Rb$_{2}$S$_{3}$ (rubidium trisulfide) (Cmc2$_{1}$) by r2SCAN and r2SCAN+rVV10 → max. EO coefficient r$_{ij}$ 12.2 pm/V, maximum electro-optic figure of merit n³r 90.2 pm/V, max. EO figure of merit n³r/ε$_{r}$ (ε$_{r}$ parallel to the field) 13.8 pm/V